Relaxed structures from a DFT study of Mo on Ta's site at the 1/2⟨111⟩ edge dislocation in Ta (Im-3m)

They can include metastable forms and reference structures, such as a clean host or a free molecule. Learned potentials proposed many of the starting structures, and made any amorphous part.

The defect in the dipole's cell (MoTa413), relaxed in PBEsol with the first 233 atoms held:
414
Lattice="32.7401 0 0 0.522 27.8847 -2.6796 0 0 8.0389" pbc="T T T"
Ta 11.855 17.828 -1.352
Ta 6.124 22.392 -1.351
Ta 9.01 22.459 -1.354
Ta 11.891 22.471 -1.352
Ta 3.021 26.77 -1.357
Ta 6.016 26.922 -1.368
Ta 8.977 27.024 -1.365
Ta 6.289 17.736 -1.341
Ta 9.064 17.816 -1.35
Ta 11.919 27.045 -1.347
Ta 14.866 26.98 -1.337
Ta 6.184 5.792 -0.051
Ta 9.29 5.956 -0.074
Ta 5.526 10.532 -0.064
Ta 8.22 10.731 -0.057
Ta 0.45 1.016 0.001
Ta 18.372 1.148 -0.014
Ta 3.452 1.175 -0.011
Ta 6.456 1.334 -0.024
Ta 15.372 1.312 -0.002
Ta 9.433 1.44 -0.022
Ta 12.394 1.43 0
Ta 24.4 5.441 -0.013
Ta 27.278 5.415 -0.011
Ta 30.16 5.448 -0.01
Ta 0.31 5.53 -0.017
Ta 21.514 5.519 -0.007
Ta 3.221 5.647 -0.031
Ta 18.609 5.633 0.006
Ta 15.654 5.775 0.022
Ta 32.836 10.195 -0.029
Ta 2.827 10.346 -0.049
Ta 16.301 10.52 0.037
Ta 13.612 10.721 0.035
Ta 10.917 10.816 -0.008
Ta 5.425 15.317 -0.012
Ta 8.166 15.443 -0.017
Ta 13.68 15.44 -0.005
Ta 10.923 15.487 -0.01
Ta 5.278 20.05 0.007
Ta 8.097 20.133 -0.005
Ta 13.757 20.134 -0.019
Ta 10.927 20.164 -0.012
Ta 5.075 24.625 -0.025
Ta 8.014 24.724 -0.022
Ta 13.852 24.733 -0.004
Ta 10.933 24.766 -0.014
Ta 12.561 5.95 0.053
Ta 7.46 8.271 1.176
Ta 10.058 8.4 1.231
Ta 26.304 3.124 1.326
Ta 29.222 3.143 1.336
Ta 23.382 3.18 1.318
Ta 32.152 3.226 1.341
Ta 20.44 3.291 1.316
Ta 2.375 3.358 1.334
Ta 17.459 3.445 1.331
Ta 5.379 3.523 1.317
Ta 14.437 3.62 1.349
Ta 8.407 3.675 1.308
Ta 11.422 3.705 1.332
Ta 26.337 7.727 1.329
Ta 29.168 7.74 1.324
Ta 23.509 7.775 1.338
Ta 31.992 7.807 1.313
Ta 2.052 7.918 1.29
Ta 4.8 8.064 1.252
Ta 4.556 12.866 1.307
Ta 7.261 13.045 1.297
Ta 10 13.134 1.318
Ta 7.211 17.77 1.335
Ta 9.994 17.827 1.328
Ta 12.784 17.816 1.326
Ta 4.193 22.325 1.336
Ta 7.087 22.419 1.327
Ta 9.971 22.469 1.326
Ta 12.85 22.462 1.329
Ta 4.022 26.824 1.318
Ta 15.854 26.941 1.343
Ta 7.006 26.964 1.311
Ta 9.959 27.041 1.319
Ta 12.899 27.032 1.338
Ta 20.7 7.869 1.353
Ta 17.931 8 1.388
Ta 15.235 8.176 1.435
Ta 15.479 12.982 1.357
Ta 12.756 13.113 1.352
Ta 4.455 17.65 1.35
Ta 12.629 8.385 1.503
Ta 4.202 5.692 2.644
Ta 7.202 5.856 2.614
Ta 10.363 5.958 2.646
Ta 1.011 10.242 2.645
Ta 3.728 10.404 2.624
Ta 6.424 10.602 2.617
Ta 9.121 10.777 2.63
Ta 1.449 1.067 2.677
Ta 4.454 1.229 2.664
Ta 16.371 1.258 2.674
Ta 7.45 1.376 2.654
Ta 13.385 1.398 2.68
Ta 10.42 1.453 2.664
Ta 25.359 5.426 2.667
Ta 28.238 5.42 2.67
Ta 22.477 5.488 2.669
Ta 31.122 5.47 2.668
Ta 1.277 5.566 2.659
Ta 19.581 5.592 2.681
Ta 16.645 5.724 2.694
Ta 13.601 5.907 2.734
Ta 17.199 10.456 2.713
Ta 14.51 10.66 2.716
Ta 11.815 10.803 2.696
Ta 3.613 15.205 2.676
Ta 6.336 15.366 2.664
Ta 14.595 15.405 2.675
Ta 9.084 15.467 2.664
Ta 11.843 15.481 2.672
Ta 6.216 20.083 2.682
Ta 9.04 20.15 2.671
Ta 11.871 20.161 2.666
Ta 3.096 24.533 2.661
Ta 6.058 24.664 2.655
Ta 8.988 24.746 2.66
Ta 14.828 24.707 2.678
Ta 11.906 24.763 2.67
Ta 8.321 8.349 3.827
Ta 5.696 8.124 3.917
Ta 27.276 3.122 4.009
Ta 21.424 3.248 3.995
Ta 24.357 3.154 4
Ta 30.196 3.165 4.017
Ta 0.395 3.265 4.02
Ta 3.371 3.411 4.008
Ta 18.457 3.39 4.005
Ta 6.389 3.582 3.99
Ta 15.448 3.561 4.022
Ta 9.412 3.696 3.997
Ta 12.428 3.689 4.02
Ta 27.281 7.724 4.008
Ta 0.189 7.84 3.988
Ta 21.633 7.833 4.026
Ta 24.45 7.754 4.015
Ta 30.111 7.757 4.001
Ta 2.975 7.963 3.957
Ta 10.906 8.393 4.021
Ta 2.755 12.745 3.994
Ta 5.456 12.93 3.983
Ta 8.17 13.087 3.979
Ta 10.92 13.139 4.009
Ta 13.668 13.081 4.038
Ta 5.37 17.695 4.024
Ta 8.136 17.797 4.011
Ta 10.925 17.831 4.008
Ta 13.711 17.797 4.004
Ta 5.159 22.36 4.012
Ta 8.049 22.442 4.005
Ta 13.809 22.446 4.009
Ta 10.931 22.473 4.006
Ta 2.019 26.716 4.007
Ta 5.021 26.875 3.994
Ta 16.845 26.896 4.022
Ta 7.993 26.998 3.992
Ta 10.939 27.048 4.005
Ta 13.882 27.01 4.021
Ta 18.849 7.953 4.055
Ta 16.126 8.109 4.093
Ta 13.497 8.335 4.184
Ta 17.372 1.202 5.349
Ta 5.456 1.284 5.339
Ta 8.444 1.413 5.335
Ta 26.318 5.417 5.347
Ta 29.198 5.43 5.35
Ta 23.439 5.462 5.347
Ta 32.085 5.498 5.346
Ta 2.246 5.605 5.333
Ta 5.189 5.74 5.317
Ta 8.249 5.922 5.276
Ta 1.921 10.292 5.318
Ta 4.627 10.466 5.299
Ta 7.32 10.672 5.3
Ta 10.018 10.806 5.327
Ta 7.25 15.409 5.342
Ta 10.004 15.482 5.346
Ta 12.814 20.15 5.343
Ta 9.983 20.16 5.349
Ta 4.088 24.581 5.337
Ta 7.038 24.697 5.336
Ta 9.961 24.76 5.342
Ta 32.195 0.968 5.363
Ta 2.45 1.121 5.352
Ta 11.407 1.449 5.353
Ta 14.378 1.357 5.36
Ta 20.549 5.554 5.356
Ta 17.63 5.677 5.368
Ta 14.644 5.837 5.394
Ta 11.507 5.959 5.377
Ta 18.097 10.394 5.388
Ta 15.404 10.589 5.397
Ta 12.712 10.77 5.39
Ta 4.518 15.263 5.351
Ta 12.762 15.465 5.354
Ta 4.345 20.013 5.374
Ta 7.156 20.11 5.358
Ta 12.879 24.753 5.352
Ta 9.189 8.391 6.52
Ta 3.892 8.011 6.624
Ta 6.586 8.191 6.572
Ta 25.331 3.135 6.682
Ta 28.249 3.129 6.692
Ta 22.405 3.211 6.675
Ta 31.172 3.193 6.699
Ta 1.382 3.31 6.697
Ta 19.451 3.338 6.679
Ta 4.373 3.466 6.682
Ta 16.456 3.501 6.696
Ta 7.401 3.637 6.664
Ta 10.419 3.708 6.684
Ta 13.432 3.663 6.708
Ta 25.393 7.737 6.691
Ta 28.225 7.728 6.686
Ta 22.569 7.802 6.701
Ta 31.052 7.78 6.677
Ta 1.123 7.877 6.66
Ta 19.771 7.909 6.722
Ta 3.656 12.804 6.67
Ta 6.357 12.991 6.659
Ta 14.575 13.037 6.719
Ta 9.083 13.117 6.666
Ta 11.839 13.132 6.7
Ta 17.023 8.051 6.76
Ta 14.357 8.252 6.83
Ta 11.758 8.401 6.805
Ta 25.498 17.127 -1.381
Ta 22.807 17.309 -1.393
Ta 20.118 17.498 -1.387
Ta 17.397 17.651 -1.372
Ta 14.638 17.769 -1.358
Ta 26.657 21.914 -1.411
Ta 23.552 22.057 -1.388
Ta 20.576 22.209 -1.368
Ta 17.66 22.329 -1.357
Ta 14.77 22.423 -1.351
Ta 26.8 26.433 -1.362
Ta 23.831 26.528 -1.366
Ta 20.836 26.683 -1.353
Ta 28.195 17.076 -1.339
Ta 30.891 17.216 -1.308
Ta 0.84 17.425 -1.306
Ta 3.546 17.599 -1.323
Ta 29.935 21.956 -1.286
Ta 33.014 22.151 -1.325
Ta 3.222 22.286 -1.339
Ta 29.761 26.47 -1.341
Ta 32.75 26.604 -1.344
Ta 17.839 26.845 -1.34
Ta 27.329 19.494 -0.078
Ta 24.744 19.557 -0.124
Ta 22.105 19.785 -0.083
Ta 27.271 0.837 -0.011
Ta 24.33 0.875 -0.025
Ta 30.216 0.889 0.003
Ta 21.366 0.99 -0.025
Ta 24.495 10.093 -0.007
Ta 27.28 10.058 -0.012
Ta 30.069 10.093 -0.016
Ta 21.731 10.194 0.005
Ta 18.999 10.338 0.022
Ta 24.54 14.811 -0.037
Ta 27.284 14.758 -0.008
Ta 30.036 14.8 0.014
Ta 21.829 14.975 -0.032
Ta 32.75 14.961 0.012
Ta 2.711 15.146 0
Ta 19.129 15.149 -0.024
Ta 16.42 15.314 -0.009
Ta 2.494 19.929 0.036
Ta 19.369 19.934 -0.049
Ta 16.578 20.051 -0.029
Ta 25.775 24.192 -0.031
Ta 28.787 24.185 -0.007
Ta 22.751 24.33 -0.024
Ta 31.812 24.303 0.003
Ta 2.096 24.479 -0.014
Ta 19.747 24.498 -0.008
Ta 16.783 24.637 0.002
Ta 32.514 19.768 0.074
Ta 29.897 19.536 0.168
Ta 26.362 12.411 1.324
Ta 29.121 12.421 1.331
Ta 23.611 12.488 1.324
Ta 31.869 12.524 1.331
Ta 20.885 12.631 1.332
Ta 1.853 12.686 1.318
Ta 18.18 12.8 1.347
Ta 26.392 17.121 1.316
Ta 23.695 17.226 1.285
Ta 21.015 17.442 1.29
Ta 18.308 17.603 1.304
Ta 15.56 17.734 1.317
Ta 27.806 21.922 1.33
Ta 24.586 21.996 1.258
Ta 1.264 22.199 1.349
Ta 21.557 22.16 1.306
Ta 18.625 22.291 1.318
Ta 15.73 22.396 1.327
Ta 27.786 26.427 1.328
Ta 24.823 26.487 1.314
Ta 30.756 26.509 1.34
Ta 21.836 26.63 1.323
Ta 1.015 26.66 1.331
Ta 18.837 26.792 1.336
Ta 29.086 17.109 1.359
Ta 31.782 17.292 1.378
Ta 1.738 17.488 1.37
Ta 30.996 22.028 1.377
Mo 25.59 19.461 2.514
Ta 25.451 14.781 2.648
Ta 22.731 14.912 2.646
Ta 23.053 19.725 2.581
Ta 20.298 19.889 2.612
Ta 17.515 20.015 2.646
Ta 23.765 24.266 2.649
Ta 28.251 0.845 2.676
Ta 22.358 0.945 2.652
Ta 25.311 0.854 2.658
Ta 31.203 0.924 2.684
Ta 19.371 1.095 2.661
Ta 25.422 10.073 2.67
Ta 28.211 10.062 2.667
Ta 30.995 10.12 2.66
Ta 22.65 10.154 2.68
Ta 19.906 10.287 2.695
Ta 28.205 14.753 2.675
Ta 30.946 14.845 2.697
Ta 0.91 15.025 2.686
Ta 20.03 15.094 2.653
Ta 17.325 15.262 2.667
Ta 28.097 19.484 2.732
Ta 0.661 19.828 2.739
Ta 3.412 19.973 2.705
Ta 14.701 20.11 2.658
Ta 26.777 24.169 2.66
Ta 29.793 24.208 2.683
Ta 20.747 24.441 2.667
Ta 32.826 24.366 2.676
Ta 17.768 24.594 2.681
Ta 30.731 19.62 2.822
Ta 25.614 21.893 3.9
Ta 27.282 12.402 4.006
Ta 30.04 12.444 4.012
Ta 24.525 12.454 4.004
Ta 21.79 12.578 4.007
Ta 32.78 12.575 4.007
Ta 19.081 12.743 4.022
Ta 16.381 12.922 4.033
Ta 27.299 17.057 4.003
Ta 24.601 17.184 3.964
Ta 29.992 17.159 4.044
Ta 21.918 17.379 3.964
Ta 2.641 17.546 4.043
Ta 19.218 17.556 3.975
Ta 16.481 17.695 3.992
Ta 28.915 21.923 4.047
Ta 22.55 22.115 3.978
Ta 32.022 22.096 4.04
Ta 2.247 22.245 4.024
Ta 19.597 22.248 3.992
Ta 16.694 22.364 4.005
Ta 28.772 26.44 4.016
Ta 25.814 26.451 3.995
Ta 22.838 26.574 3.997
Ta 31.75 26.553 4.02
Ta 19.837 26.737 4.011
Ta 32.681 17.358 4.056
Ta 26.445 19.454 5.201
Ta 23.862 19.648 5.244
Ta 26.292 0.84 5.342
Ta 23.346 0.905 5.332
Ta 20.37 1.04 5.337
Ta 26.35 10.061 5.348
Ta 29.141 10.073 5.346
Ta 31.917 10.154 5.336
Ta 26.367 14.754 5.34
Ta 23.636 14.864 5.321
Ta 20.931 15.034 5.329
Ta 18.23 15.207 5.34
Ta 21.198 19.84 5.278
Ta 18.443 19.976 5.318
Ta 15.64 20.082 5.334
Ta 24.778 24.211 5.321
Ta 27.783 24.169 5.345
Ta 21.749 24.388 5.34
Ta 29.233 0.863 5.36
Ta 23.57 10.12 5.355
Ta 20.816 10.239 5.369
Ta 29.125 14.769 5.366
Ta 31.851 14.898 5.375
Ta 1.81 15.087 5.362
Ta 15.51 15.362 5.353
Ta 1.574 19.882 5.406
Ta 30.798 24.244 5.367
Ta 1.092 24.423 5.351
Ta 18.756 24.547 5.357
Ta 15.804 24.674 5.359
Ta 29.018 19.495 5.489
Ta 31.622 19.698 5.457
Ta 25.443 12.427 6.684
Ta 28.203 12.407 6.689
Ta 22.697 12.53 6.684
Ta 30.956 12.48 6.692
Ta 0.948 12.628 6.682
Ta 19.981 12.686 6.697
Ta 17.28 12.859 6.709

The defect in the dipole's cell (MoTa413), relaxed in PBEsol with the first 233 atoms held:
414
Lattice="32.7401 0 0 0.522 27.8847 -2.6796 0 0 8.0389" pbc="T T T"
Ta 11.855 17.828 -1.352
Ta 14.636 17.769 -1.359
Ta 14.77 22.425 -1.352
Ta 9.01 22.459 -1.354
Ta 11.891 22.471 -1.352
Ta 6.016 26.922 -1.368
Ta 8.977 27.024 -1.365
Ta 6.289 17.736 -1.341
Ta 9.064 17.816 -1.35
Ta 11.919 27.045 -1.347
Ta 14.866 26.98 -1.337
Ta 6.184 5.792 -0.051
Ta 9.29 5.956 -0.074
Ta 5.526 10.532 -0.064
Ta 8.22 10.731 -0.057
Ta 18.372 1.148 -0.014
Ta 6.456 1.334 -0.024
Ta 15.372 1.312 -0.002
Ta 9.433 1.44 -0.022
Ta 12.394 1.43 0
Ta 24.4 5.441 -0.013
Ta 30.16 5.448 -0.01
Ta 0.31 5.53 -0.017
Ta 21.514 5.519 -0.007
Ta 3.221 5.647 -0.031
Ta 18.609 5.633 0.006
Ta 15.654 5.775 0.022
Ta 24.496 10.09 -0.008
Ta 27.282 10.057 -0.012
Ta 30.071 10.093 -0.016
Ta 21.73 10.191 0.004
Ta 32.836 10.195 -0.029
Ta 2.827 10.346 -0.049
Ta 18.999 10.337 0.022
Ta 16.301 10.52 0.037
Ta 13.612 10.721 0.035
Ta 10.917 10.816 -0.008
Ta 5.425 15.317 -0.012
Ta 16.416 15.313 -0.011
Ta 8.166 15.443 -0.017
Ta 13.68 15.44 -0.005
Ta 10.923 15.487 -0.01
Ta 8.097 20.133 -0.005
Ta 13.757 20.134 -0.019
Ta 16.574 20.053 -0.031
Ta 10.927 20.164 -0.012
Ta 16.786 24.638 0.001
Ta 8.014 24.724 -0.022
Ta 13.852 24.733 -0.004
Ta 10.933 24.766 -0.014
Ta 12.561 5.95 0.053
Ta 7.46 8.271 1.176
Ta 10.058 8.4 1.231
Ta 20.44 3.291 1.316
Ta 2.375 3.358 1.334
Ta 17.459 3.445 1.331
Ta 5.379 3.523 1.317
Ta 14.437 3.62 1.349
Ta 8.407 3.675 1.308
Ta 11.422 3.705 1.332
Ta 26.337 7.727 1.329
Ta 29.168 7.74 1.324
Ta 23.509 7.775 1.338
Ta 31.992 7.807 1.313
Ta 2.052 7.918 1.29
Ta 4.8 8.064 1.252
Ta 20.884 12.626 1.33
Ta 1.853 12.686 1.319
Ta 18.179 12.797 1.345
Ta 4.556 12.866 1.307
Ta 7.261 13.045 1.297
Ta 10 13.134 1.318
Ta 15.557 17.735 1.316
Ta 7.211 17.77 1.335
Ta 9.994 17.827 1.328
Ta 12.784 17.816 1.326
Ta 7.087 22.419 1.327
Ta 15.732 22.398 1.326
Ta 9.971 22.469 1.326
Ta 12.85 22.462 1.329
Ta 15.854 26.941 1.343
Ta 7.006 26.964 1.311
Ta 9.959 27.041 1.319
Ta 12.899 27.032 1.338
Ta 20.7 7.869 1.353
Ta 17.931 8 1.388
Ta 15.235 8.176 1.435
Ta 15.479 12.982 1.357
Ta 12.756 13.113 1.352
Ta 12.629 8.385 1.503
Ta 4.202 5.692 2.644
Ta 7.202 5.856 2.614
Ta 10.363 5.958 2.646
Ta 1.011 10.242 2.645
Ta 3.728 10.404 2.624
Ta 6.424 10.602 2.617
Ta 9.121 10.777 2.63
Ta 4.454 1.229 2.664
Ta 16.371 1.258 2.674
Ta 7.45 1.376 2.654
Ta 13.385 1.398 2.68
Ta 10.42 1.453 2.664
Ta 25.359 5.426 2.667
Ta 28.238 5.42 2.67
Ta 22.477 5.488 2.669
Ta 31.122 5.47 2.668
Ta 1.277 5.566 2.659
Ta 19.581 5.592 2.681
Ta 16.645 5.724 2.694
Ta 13.601 5.907 2.734
Ta 25.423 10.071 2.669
Ta 28.213 10.061 2.667
Ta 30.996 10.12 2.661
Ta 22.649 10.151 2.679
Ta 19.905 10.285 2.695
Ta 17.199 10.456 2.713
Ta 14.51 10.66 2.716
Ta 11.815 10.803 2.696
Ta 17.322 15.259 2.665
Ta 6.336 15.366 2.664
Ta 14.595 15.405 2.675
Ta 9.084 15.467 2.664
Ta 11.843 15.481 2.672
Ta 9.04 20.15 2.671
Ta 14.699 20.112 2.657
Ta 11.871 20.161 2.666
Ta 8.988 24.746 2.66
Ta 14.828 24.707 2.678
Ta 11.906 24.763 2.67
Ta 8.321 8.349 3.827
Ta 5.696 8.124 3.917
Ta 3.371 3.411 4.008
Ta 18.457 3.39 4.005
Ta 6.389 3.582 3.99
Ta 15.448 3.561 4.022
Ta 9.412 3.696 3.997
Ta 12.428 3.689 4.02
Ta 27.281 7.724 4.008
Ta 0.189 7.84 3.988
Ta 21.633 7.833 4.026
Ta 24.45 7.754 4.015
Ta 30.111 7.757 4.001
Ta 2.975 7.963 3.957
Ta 10.906 8.393 4.021
Ta 2.755 12.745 3.994
Ta 19.079 12.739 4.021
Ta 5.456 12.93 3.983
Ta 16.379 12.921 4.033
Ta 8.17 13.087 3.979
Ta 10.92 13.139 4.009
Ta 13.668 13.081 4.038
Ta 16.476 17.695 3.991
Ta 8.136 17.797 4.011
Ta 10.925 17.831 4.008
Ta 13.711 17.797 4.004
Ta 8.049 22.442 4.005
Ta 13.809 22.446 4.009
Ta 10.931 22.473 4.006
Ta 16.845 26.896 4.022
Ta 7.993 26.998 3.992
Ta 10.939 27.048 4.005
Ta 13.882 27.01 4.021
Ta 18.849 7.953 4.055
Ta 16.126 8.109 4.093
Ta 13.497 8.335 4.184
Ta 17.372 1.202 5.349
Ta 5.456 1.284 5.339
Ta 8.444 1.413 5.335
Ta 26.318 5.417 5.347
Ta 29.198 5.43 5.35
Ta 23.439 5.462 5.347
Ta 32.085 5.498 5.346
Ta 2.246 5.605 5.333
Ta 5.189 5.74 5.317
Ta 8.249 5.922 5.276
Ta 26.352 10.06 5.348
Ta 29.143 10.073 5.346
Ta 31.918 10.155 5.336
Ta 1.921 10.292 5.318
Ta 4.627 10.466 5.299
Ta 7.32 10.672 5.3
Ta 10.018 10.806 5.327
Ta 18.225 15.203 5.339
Ta 7.25 15.409 5.342
Ta 10.004 15.482 5.346
Ta 12.814 20.15 5.343
Ta 15.638 20.085 5.333
Ta 9.983 20.16 5.349
Ta 7.038 24.697 5.336
Ta 9.961 24.76 5.342
Ta 11.407 1.449 5.353
Ta 14.378 1.357 5.36
Ta 20.549 5.554 5.356
Ta 17.63 5.677 5.368
Ta 14.644 5.837 5.394
Ta 11.507 5.959 5.377
Ta 23.571 10.117 5.355
Ta 20.815 10.236 5.369
Ta 18.097 10.394 5.388
Ta 15.404 10.589 5.397
Ta 12.712 10.77 5.39
Ta 4.518 15.263 5.351
Ta 15.508 15.362 5.352
Ta 12.762 15.465 5.354
Ta 7.156 20.11 5.358
Ta 15.805 24.675 5.359
Ta 12.879 24.753 5.352
Ta 9.189 8.391 6.52
Ta 3.892 8.011 6.624
Ta 6.586 8.191 6.572
Ta 1.382 3.31 6.697
Ta 19.451 3.338 6.679
Ta 4.373 3.466 6.682
Ta 16.456 3.501 6.696
Ta 7.401 3.637 6.664
Ta 10.419 3.708 6.684
Ta 13.432 3.663 6.708
Ta 25.393 7.737 6.691
Ta 28.225 7.728 6.686
Ta 22.569 7.802 6.701
Ta 31.052 7.78 6.677
Ta 1.123 7.877 6.66
Ta 19.771 7.909 6.722
Ta 19.98 12.682 6.695
Ta 3.656 12.804 6.67
Ta 17.279 12.858 6.708
Ta 6.357 12.991 6.659
Ta 14.575 13.037 6.719
Ta 9.083 13.117 6.666
Ta 11.839 13.132 6.7
Ta 17.023 8.051 6.76
Ta 14.357 8.252 6.83
Ta 11.758 8.401 6.805
Ta 25.489 17.114 -1.391
Ta 22.796 17.286 -1.401
Ta 20.103 17.487 -1.393
Ta 17.389 17.649 -1.373
Ta 23.6 22.032 -1.397
Ta 20.59 22.207 -1.371
Ta 17.663 22.334 -1.36
Ta 6.124 22.39 -1.35
Ta 26.808 26.435 -1.355
Ta 23.839 26.523 -1.366
Ta 20.844 26.679 -1.355
Ta 3.024 26.77 -1.356
Ta 28.181 17.111 -1.331
Ta 30.879 17.23 -1.305
Ta 0.834 17.427 -1.302
Ta 3.544 17.598 -1.322
Ta 26.769 21.952 -1.334
Ta 29.981 21.975 -1.308
Ta 33.024 22.15 -1.322
Ta 3.223 22.283 -1.338
Ta 29.764 26.468 -1.331
Ta 32.757 26.608 -1.341
Ta 17.844 26.844 -1.341
Ta 24.693 19.537 -0.189
Ta 22.07 19.767 -0.103
Ta 19.355 19.932 -0.061
Ta 27.27 0.836 -0.008
Ta 24.33 0.874 -0.027
Ta 30.216 0.894 0.006
Ta 0.45 1.016 0.002
Ta 21.368 0.985 -0.028
Ta 3.452 1.175 -0.011
Ta 27.278 5.414 -0.011
Ta 24.541 14.804 -0.04
Ta 27.289 14.761 -0.012
Ta 30.032 14.814 0.015
Ta 21.825 14.959 -0.039
Ta 32.745 14.965 0.014
Ta 2.708 15.147 0.001
Ta 19.125 15.144 -0.025
Ta 27.283 19.527 0.007
Ta 2.489 19.926 0.036
Ta 5.277 20.049 0.008
Ta 28.797 24.145 0.03
Ta 25.777 24.205 -0.021
Ta 22.772 24.315 -0.028
Ta 31.83 24.307 0.009
Ta 2.103 24.479 -0.011
Ta 19.762 24.492 -0.011
Ta 5.076 24.624 -0.024
Ta 32.504 19.769 0.079
Ta 29.873 19.561 0.152
Ta 26.303 3.122 1.327
Ta 29.221 3.143 1.337
Ta 23.383 3.178 1.318
Ta 32.151 3.226 1.341
Ta 26.366 12.41 1.324
Ta 29.122 12.428 1.331
Ta 23.614 12.48 1.321
Ta 31.868 12.527 1.331
Ta 26.386 17.097 1.303
Ta 23.692 17.216 1.281
Ta 21.002 17.424 1.281
Ta 18.298 17.6 1.3
Ta 24.665 21.965 1.262
Ta 21.579 22.157 1.301
Ta 4.192 22.323 1.337
Ta 18.633 22.295 1.315
Ta 27.794 26.423 1.336
Ta 24.832 26.478 1.318
Ta 30.763 26.515 1.341
Ta 21.846 26.62 1.321
Ta 1.021 26.664 1.332
Ta 4.023 26.824 1.319
Ta 18.844 26.789 1.334
Ta 29.077 17.136 1.364
Ta 31.774 17.296 1.377
Ta 1.733 17.488 1.372
Ta 4.454 17.648 1.35
Mo 27.897 21.96 1.363
Ta 30.994 22.04 1.381
Ta 1.265 22.197 1.352
Ta 25.557 19.5 2.515
Ta 22.957 19.699 2.549
Ta 25.455 14.779 2.647
Ta 22.728 14.898 2.637
Ta 20.026 15.085 2.65
Ta 20.269 19.884 2.606
Ta 17.506 20.018 2.641
Ta 26.825 24.131 2.649
Ta 23.789 24.252 2.645
Ta 25.313 0.849 2.659
Ta 28.251 0.842 2.677
Ta 22.357 0.943 2.651
Ta 31.204 0.926 2.685
Ta 1.45 1.067 2.677
Ta 19.372 1.092 2.661
Ta 28.207 14.768 2.679
Ta 30.94 14.854 2.697
Ta 0.906 15.026 2.689
Ta 3.611 15.205 2.676
Ta 0.663 19.826 2.744
Ta 3.413 19.97 2.704
Ta 6.215 20.082 2.683
Ta 29.841 24.235 2.698
Ta 20.762 24.434 2.663
Ta 32.845 24.372 2.68
Ta 3.098 24.532 2.663
Ta 17.775 24.594 2.679
Ta 6.058 24.663 2.655
Ta 28.13 19.528 2.759
Ta 30.738 19.625 2.811
Ta 24.358 3.15 3.999
Ta 27.276 3.119 4.01
Ta 21.425 3.246 3.995
Ta 30.194 3.164 4.018
Ta 0.395 3.266 4.02
Ta 24.529 12.446 4
Ta 27.285 12.406 4.006
Ta 30.039 12.452 4.012
Ta 21.791 12.571 4.006
Ta 32.779 12.576 4.008
Ta 27.285 17.099 4.005
Ta 24.591 17.158 3.963
Ta 21.9 17.358 3.958
Ta 2.637 17.544 4.045
Ta 19.204 17.546 3.972
Ta 5.369 17.694 4.024
Ta 25.674 21.932 3.974
Ta 28.931 21.964 4.031
Ta 22.573 22.101 3.973
Ta 32.025 22.099 4.041
Ta 2.249 22.242 4.025
Ta 19.608 22.252 3.991
Ta 5.159 22.358 4.012
Ta 16.697 22.368 4.003
Ta 25.827 26.439 3.993
Ta 28.778 26.451 4.024
Ta 22.847 26.566 3.995
Ta 31.758 26.562 4.022
Ta 2.022 26.718 4.008
Ta 19.843 26.734 4.009
Ta 5.022 26.875 3.995
Ta 29.98 17.173 4.051
Ta 32.673 17.363 4.059
Ta 23.827 19.616 5.191
Ta 26.292 0.835 5.346
Ta 23.347 0.9 5.332
Ta 20.372 1.036 5.336
Ta 23.632 14.844 5.316
Ta 26.371 14.763 5.337
Ta 20.926 15.023 5.325
Ta 26.426 19.504 5.267
Ta 21.174 19.831 5.273
Ta 18.433 19.977 5.311
Ta 24.789 24.218 5.33
Ta 21.769 24.377 5.337
Ta 4.089 24.58 5.339
Ta 29.232 0.863 5.362
Ta 32.197 0.972 5.364
Ta 2.452 1.123 5.352
Ta 29.121 14.785 5.368
Ta 31.844 14.905 5.376
Ta 1.807 15.088 5.365
Ta 1.571 19.879 5.409
Ta 4.343 20.011 5.374
Ta 27.805 24.178 5.356
Ta 30.824 24.26 5.374
Ta 1.103 24.426 5.355
Ta 18.766 24.545 5.354
Ta 28.998 19.527 5.5
Ta 31.614 19.701 5.461
Ta 25.331 3.132 6.682
Ta 28.248 3.127 6.693
Ta 22.405 3.209 6.675
Ta 31.171 3.193 6.699
Ta 25.447 12.423 6.681
Ta 28.204 12.412 6.688
Ta 22.7 12.522 6.682
Ta 30.955 12.485 6.692
Ta 0.946 12.63 6.683
